Simulation summary

At the HSE06@PBE level, neutral Se_i in chalcopyrite silver aluminium selenide (32-site supercell) shows a theoretical largest spacing between adjacent energy levels near the Fermi level of 1.963 eV and a theoretical HOMO-LUMO gap of 1.963 eV. In the lab, undoped AgAlSe2 (chalcopyrite, I-42d) shows a band gap of 2.55 eV.